{"formula": "4H-SiC", "case": "complex of substitutional phosphorus on the carbon site and an interstitial hydrogen atom, 4H polytype, charge +1, spin 1/2, on the hexagonal site of C, about Cs symmetry, nucleus: C with 4 Si at 1.85 to 1.89 Å, 3.69 Å from the atom with the most spin", "xc": "HSE06", "remark": "this charge is never the stable one", "¹³C hyperfine A-tensor eigenvalue closest to zero [MHz]": 24.9, "¹³C hyperfine principal value A2 (intermediate in magnitude) [MHz]": 25.1, "principal ¹³C hyperfine coupling constant of largest magnitude [MHz]": 34.6, "core-polarization correction to the ¹³C Fermi-contact hyperfine coupling [MHz]": -2.90}
{"formula": "C", "sg": "Fd-3m", "case": "Cu on C's site, charge 0, spin 3/2, about Td symmetry, nucleus: C with 4 C at 1.53 to 1.54 Å, 5.05 Å from the atom with the most spin, mean of 12 alike", "xc": "HSE06", "¹³C hyperfine A-tensor eigenvalue closest to zero [MHz]": 1.01, "¹³C hyperfine principal value A2 (intermediate in magnitude) [MHz]": 1.13, "principal ¹³C hyperfine coupling constant of largest magnitude [MHz]": 2.32, "core-polarization correction to the ¹³C Fermi-contact hyperfine coupling [MHz]": -0.28}
{"formula": "α-quartz SiO₂", "sg": "P3₂21, No. 154", "case": "complex of substitutional carbon on the silicon site and an interstitial copper atom, charge 0, spin 1/2, about C2 symmetry, nucleus: C with 2 O at 1.28 Å and 1 Cu at 1.91 Å, part of the defect, 1.91 Å from the atom with the most spin", "xc": "HSE06", "¹³C hyperfine A-tensor eigenvalue closest to zero [MHz]": 322, "¹³C hyperfine principal value A2 (intermediate in magnitude) [MHz]": 330, "principal ¹³C hyperfine coupling constant of largest magnitude [MHz]": 372, "core-polarization correction to the ¹³C Fermi-contact hyperfine coupling [MHz]": -9.58}
{"formula": "diamond cubic Si", "sg": "Fd-3m", "case": "C on Si's site next to interstitial Cr, charge 0, spin 2, about Cs symmetry, nucleus: C with 3 Si at 1.91 to 1.94 Å and 1 Cr at 2.08 Å, part of the defect, 2.08 Å from the atom with the most spin", "xc": "HSE06", "remark": "rough, as it's sensitive to the k-mesh", "¹³C hyperfine A-tensor eigenvalue closest to zero [MHz]": -13.0, "¹³C hyperfine principal value A2 (intermediate in magnitude) [MHz]": -13.2, "principal ¹³C hyperfine coupling constant of largest magnitude [MHz]": -20.1, "core-polarization correction to the ¹³C Fermi-contact hyperfine coupling [MHz]": 2.48}